Calculated properties

ordered PbZr0.5Ti0.5O3 (space group No. 160), gold interstitial, under the most favourable growth conditions for the dopant, Δμ_Au = 0 eV relative to the elemental phase by r²SCAN with HSE06 band edges (remark: a lower state may be missing; not checked against measurements) => defect formation energy ΔH_D,q (q = +4, E_F = E_V) -1.76 eV, defect formation energy ΔH_D,q (q = +3, E_F = E_V) -1.14 eV, defect formation energy ΔH_D,q (q = +2, E_F = E_V) 0.57 eV, defect formation energy ΔH_D,q (q = +1, E_F = E_V) 1.88 eV, defect formation energy ΔH_D,q (q = 0, E_F = E_V) 4.98 eV, defect formation energy ΔH_D,q (q = -1, E_F = E_V) 7.31 eV
ordered Mg0.75Cd0.25Te (space group No. 215), nitrogen interstitial, ordered phase of the alloy, optimal growth conditions for incorporation, N chemical potential -1.03 eV relative to its elemental reference by r²SCAN+rVV10 with HSE06 band edges (remark: a lower state may be missing; not checked against measurements) => defect formation energy ΔH_D,q (q = +3, E_F = E_V) 3.67 eV, defect formation energy ΔH_D,q (q = +2, E_F = E_V) 3.10 eV, defect formation energy ΔH_D,q (q = +1, E_F = E_V) 3.10 eV, defect formation energy ΔH_D,q (q = 0, E_F = E_V) 3.84 eV, defect formation energy ΔH_D,q (q = -1, E_F = E_V) 5.13 eV, defect formation energy ΔH_D,q (q = -2, E_F = E_V) 7.84 eV